O-deficient site (V_O) with 2 H added, close to the a-Al2O3/a-InGaZnO4 interface, 6.6 Å into the amorphous InGaZnO4 from interface 2 / r2SCAN (remark: one site in one model; a lower structure may be missing; the passivant doesn't stay bonded at the defect; a nearby site is lower; a lower state of another sort isn't counted; an unsure charge correction; not checked against measurements) / passivation energy gain relative to 2 free H atoms (positive = bound), for the Fermi level at EV in a-InGaZnO4 8.95 eV / total binding energy with respect to 2 isolated H atoms (positive = stable), Fermi level at the middle of the a-InGaZnO4 band gap 7.44 eV / E_bind(2 H) referenced to free atoms, positive for binding, at EF = EC of a-InGaZnO4 5.93 eV
4H-SiC [P63mc], interstitial B, net spin 0 μB at charge +3 and 1 μB at charge +2, in a metastable form at charge +3 / r2SCAN (remark: this method missed its lab check) / (3+/2+) CTL above the VBM 0.35 eV / (3+/2+) CTL below the CBM 2.25 eV
bare W(110), ordered monolayer of the alcohol C12H26O (R-OH → RO* + ½ H2, R = dodecyl), 4.04 molecules per nm², 2 per cell / rev-vdW-DF2 (remark: not checked against measurements) / average reaction energy per adsorbate (uncoated surface and gas as reference, negative = favourable) -2.49 eV / monolayer formation energy per unit area from the uncoated surface and the gas (negative if favourable) -10.1 eV/nm² / surface work function prior to functionalisation 5.07 eV
the gas-phase ligand exchange ZrCl4 + Zn(C2H5)2 → Zr(C2H5)Cl3 + Zn(C2H5)Cl / ωB97M-V//ωB97X-D3(BJ) (remark: not checked against measurements) / ΔH_rxn at 298 K 16.1 kJ mol⁻¹ / reaction Gibbs energy ΔrG at 100 °C and 1 bar 8.2 kJ mol⁻¹ / reaction Gibbs energy ΔrG at 200 °C and 1 bar 6.0 kJ mol⁻¹ / reaction Gibbs energy ΔrG at 300 °C and 1 bar 3.7 kJ mol⁻¹ / reaction Gibbs energy ΔrG at 400 °C and 1 bar 1.3 kJ mol⁻¹
gaseous MoCl4(NEtMe)⁻, triplet, anion of: tetrachloro(ethylmethylamido)molybdenum / ωB97M-V//ωB97X-D3(BJ) (remark: the singlet is spin-contaminated, so the true gap is probably about twice this) / ΔE(triplet → singlet) excluding zero-point energy 0.35 eV
C2H6(a) → C2H5(a) + H(a) on the Al-terminated (100) face of RuAl / optB88-vdW//rev-vdW-DF2 (remark: not checked against measurements) / reaction energy for separately adsorbed reactants and products -0.04 eV
free-standing rs-MgO(100) (bulk space group Fm-3m, thickness of 8 cation layers), 2×2 cell, with 2 × (O replaced by NH) on each face per 35 Å² cell / one-shot HSE06 on r2SCAN+rVV10 orbitals and geometries (remark: not checked against measurements; sensitive to the arrangement of H; the k-mesh can miss a band edge) / mean ionization potential (IP) of the top and bottom surfaces 4.99 eV / mean of the top- and bottom-surface EAs 1.00 eV / computed VBM–CBM gap (counting any surface states) 3.99 eV
SiH2I2 on Si-terminated tetragonal MoSi2(112) / r2SCAN+rVV10//rev-vdW-DF2 (remark: the same calculation in rev-vdW-DF2 missed its lab check) / adsorption energy E_ads (negative = bound) -0.65 eV / formation energy E_f with respect to gaseous HI, SiH4 and H2 -2.05 eV
a-SiO2 with an OH site density of 4.1 sites/nm², HCOOH adsorbed, 1.45 nm² cell / optB88-vdW//r2SCAN+rVV10 (remark: not checked against measurements; one patch of a glass that a learned potential made; the slab has a lower form) / molecular ΔE_ads (negative for binding) -0.94 eV
a-In-Ga-Zn-O (In:Ga:Zn = 3:1:1) containing an O_i defect, at a site where it rests at charge 0 as a peroxide ion, with O bonded to Zn at 2.00 Å, In at 2.19 Å, In at 2.21 Å, and O bonded to In at 2.33 Å, In at 2.42 Å, Zn at 2.50 Å, In at 2.55 Å, Fermi level at the conduction band minimum, against ½O2 / HSE06 (remark: a learned potential made the glass; not checked against measurements, and a related check on crystals missed; one site in one model) / formation energy in charge state 0 1.04 eV / formation energy in charge state -2 -0.40 eV
a-In–Ga–Zn–O with cation ratio In:Ga:Zn = 3:1:2, O atom (bonded to 2 In and 2 Zn at 1.98 to 2.17 Å), defect-free, quenched sample 2 / r2SCAN with semicore states (remark: such values missed their lab check; a learned potential made the glass; the sign means little, as η is near 1) / ¹⁷O QCC (C_Q) 3.12 MHz
the gas-phase reaction Se(NiPr2)2 → SeH(NiPr2) + iPrN=CMe2 / PBE0-D3(BJ) (remark: not checked against measurements) / HTS − H_reactants at 298 K, single step 154.8 kJ mol⁻¹ / entropy of activation at 298 K and 1 bar (one step) -2 J/(mol K)
a-In–Ga–Zn–O with cation ratio In:Ga:Zn = 2:1:1, O atom (bonded to 3 In and 1 Zn; 3.80 Å from the defect) at interstitial H (charge -1; as a hydroxyl; nearest metals Ga at 2.4 Å, In at 2.5 Å, In at 2.6 Å, Zn at 2.7 Å and In at 3.0 Å) / HSE06 on r2SCAN geometries (remark: such values missed their lab check; a learned potential made the glass; it may ionize in a larger cell; metals trap two of the electrons, and in HSE06 such forms are almost never as stable as charge +1) / ¹⁷O QCC (C_Q) -3.06 MHz
gas-phase dissociation Ru(allyl)2(CO) → Ru(allyl)(CO) + allyl / B2GP-PLYP-D3(BJ)//ωB97X-D3(BJ) (remark: not checked against measurements) / 0 K bond dissociation energy 3.12 eV
wurtzite AlN [P63mc], N on Al's site, net spin 1 μB at charge -3 and 0 μB at charge -4, in a metastable form at charge -3 / DD-r2SCAN (remark: an unsure charge correction) / mass-weighted displacement ΔQ between charge states -3 and -4 4.96 amu^½ Å / maximum displacement of any atom between the q = -3 and q = -4 geometries 0.84 Å
Ge dangling bond (backed by two Si and one Ge) with added H near the interface of SiO2 on relaxed Si0.75Ge0.25(001), 0.9 Å into the Si0.75Ge0.25 from interface 1 / HSE06 (remark: one site in one model; a lower structure may be missing; this method missed its lab check) / Eb(H) at constant q = 0 (vs. free H atom, Eb > 0 means bound) 3.26 eV / binding energy (BE) relative to gas-phase atomic H (EF − E_VBM = 0 in Si0.75Ge0.25, positive means bound) 3.26 eV / energy released on binding a free H atom with the Fermi level in the middle of the Si0.75Ge0.25 band gap 3.24 eV / hydrogen binding energy referenced to the isolated atom in the n-type limit (Fermi energy at the CBM of Si0.75Ge0.25, positive if favorable) 2.74 eV
aqueous species Zn(CH5N)(H2O)5²⁺, octahedral, singlet, ligand bound by 1 amine N; ligand, in any protonation state: methylamine / B3LYP-D4/C-PCM with no outer waters / highest harmonic vibrational frequency 3830 cm^-1
a-In–Ga–Zn–O with cation ratio In:Ga:Zn = 2:2:1, O atom (bonded to 2 Ga and 1 Zn at 1.84 to 2.02 Å), defect-free, quenched sample 3 / r2SCAN with semicore states (remark: such values missed their lab check; a learned potential made the glass) / ¹⁷O QCC (C_Q) 5.28 MHz
reactant complex of the gas-phase reaction Hf(CH3O)(MeCp)2(CH3) + HOSiH2OSiH2OH → Hf(OSiH2OSiH2OH)(CH3O)(MeCp)2 + CH4, singlet; second reactant: a molecular model of a pair of neighbouring silanols; surface modeled: silica / ωB97M-V//ωB97X-D3(BJ) (remark: not checked against measurements) / enthalpy relative to the separated reactants at 298 K -58.9 kJ mol⁻¹
the gas-phase ion-pair formation e⁻ + ZnCl(OtBu) → Zn(OtBu)⁺ + Cl⁻ + e⁻ / r2SCAN-D4//ωB97X-D3(BJ) (remark: not checked against measurements) / thermochemical threshold at 0 K 8.91 eV
silicon (111) surface terminated with one CH3 group per outermost atom, band of the antisymmetric deformation of CH3 bonded to Si (18 modes per cell), 1.2 nm² cell / r2SCAN+rVV10 / harmonic wavenumber of the lowest mode in the band 1433 cm^-1 / harmonic wave number of the uppermost mode in the band 1462 cm^-1
amorphous In-Ga-Zn oxide (In:Ga:Zn = 1:3:2), O atom (bonded to 2 Ga and 1 Zn; 2.43 Å from the defect) at an O vacancy (charge +2; the missing O was bonded to 2 In, 1 Ga and 1 Zn; nearest metals Ga at 2.1 Å, In at 2.3 Å, Zn at 2.5 Å, In at 2.7 Å and Ga at 3.6 Å) / HSE06 on r2SCAN geometries (remark: such values missed their lab check; a learned potential made the glass; includes a lasting rearrangement of the glass) / ¹⁷O QCC (C_Q) 5.16 MHz
the gas-phase reaction Ir(thd)(CO)2 → Ir(CO)2 + thd, thd: 2,2,6,6-tetramethyl-3,5-heptanedionato / a collision-limit estimate on PBE0-D3(BJ) (remark: not checked against measurements; spin-orbit coupling is treated only roughly) / log10 of the upper limit to the high-pressure-limit rate constant (s⁻¹) at 200 °C -27.6 / log10 of the upper limit to the high-pressure-limit rate constant (s⁻¹) at 300 °C -19.1 / log10 of the upper limit to the high-pressure-limit rate constant (s⁻¹) at 400 °C -13.1
amorphous InGaZnO4, Zn atom (bonded to 5 O; 3.63 Å from the defect) at an O vacancy holding one H (charge +1; as H on metal; the missing O was bonded to 3 In and 1 Ga; nearest metals In at 2.1 Å, In at 2.2 Å, Ga at 2.3 Å, In at 2.3 Å and Ga at 3.3 Å) / LAK on r2SCAN geometries (remark: such values missed their lab check; a learned potential made the glass; the sign means little, as η is near 1) / ⁶⁷Zn quadrupole coupling constant (C_Q) -21.7 MHz